Simulation summary

compound	space group	case	theory	remark	result
reaction Ir(C2H4)2(Cp)* → Ir(C2H4)(Cp)* + C2H4* on Ir(211) precovered with 7.7 NH per nm²	-	A = 1.82 nm²	harmonic transition-state theory on r²SCAN+rVV10//rev-vdW-DF2	the same calculation in rev-vdW-DF2 missed its lab check on clean surfaces' barriers; the barrier may be too high, as the path starts above the reactants' lowest state; DFT didn't follow the whole path; may be too fast, as any rise to the separated fragments isn't counted	base-10 logarithm of the reaction probability per incident gas molecule at 300 °C, if not blocked by the layer 0.0
amorphous In-Ga-Zn-O (In:Ga:Zn = 3:2:1)	-	In atom (bonded to 6 O at 2.11 to 2.52 Å), non-defective cell, melt-quench realization 3	DFT-r2SCAN	such values missed their lab check, which had only other elements; a learned potential made the glass	¹¹⁵In nuclear quadrupole coupling constant (C_Q) 195 MHz; η (EFG) 0.46
alpha-cristobalite SiO2 (101) surface carrying 4.9 × 10¹⁴ single silanols/cm²	-	band of the Si-O stretch of OH bonded to Si (the higher in wavenumber of 2 such; one mode per cell) at the reacting site before the step Al-O-H* + Hf(NMe2)4 → Al-O-Hf(NMe2)3* + HNMe2 (earlier: AlMe3 monomer binds at O-H and loses Me as CH4, then H2O replaces the grafted group's Me with OH, releasing CH4 (twice)), simulation cell of 1.6 nm²	r²SCAN+rVV10	not checked against measurements	absolute IR intensity A per cell (E-field perpendicular to the surface) 95 km/mol
Mo2C	Pbcn	In migration by the vacancy mechanism, on Mo's site, paired with a vacancy of Mo, axes a < c < b	DFT-r2SCAN	not checked against measurements	solute–vacancy binding energy (positive = attractive) 0.66 eV
parallel bilayer of MoSi2N4 midway between AbBcBbA BcCaCcB and AbBcBbA CaAbAaC stacking	-	8 GPa out-of-plane compression, bottom-to-top site notation, anions capitalized	optB86b-vdW	not checked against measurements	energy (enthalpy) relative to AbBcBbA BcCaCcB stacking 38.26 meV per unit cell; vdW gap d_vdW (atomic plane to atomic plane) 2.642 angstrom
Y/F co-doped BaTiO3 perovskite (1 Y replacing Ti and 1 F replacing O per 8 f.u.)	-	minimum-energy configuration among those sampled, fully optimized, P1 symmetry, a ≤ b ≤ c in pseudocubic notation	r²SCAN+rVV10	this method missed its lab check; the cell is polar, so this may be a frozen ferroelectric's response	relative weight of the soft mode in the phonon part of the permittivity (E ∥ c) 0.24
tetragonal SrTiO3	-	Au_Ti, net spin moment: 0 μB for charge +1, 1 μB for charge 0	HISS	one charge is never the lowest (negative U); depends on the cell's size; may include a distortion of the host itself; such values missed their lab check	emission linewidth at 0 K for hole capture by the 0 charge state 0.61 eV
non-crystalline Ga-Zn oxide of metal composition Ga:Zn = 1:1	-	Zn atom (bonded to 4 O; 2.69 Å from the defect) at interstitial H (charge +1; as a hydroxyl; nearest metals Ga at 2.4 Å, Zn at 2.7 Å, Ga at 2.8 Å, Zn at 2.8 Å and Ga at 3.4 Å)	DFT-r2SCAN	not checked against measurements; a learned potential made the glass; without the cell's charged background, about 0.2 eV higher per unit of positive charge; with the core hole its sign may differ	Zn 1s binding energy shift in the initial-state approximation, relative to the Zn mean in the pristine film 0.41 eV; change in the atom's initial-state Zn 1s binding energy on introducing the defect 0.42 eV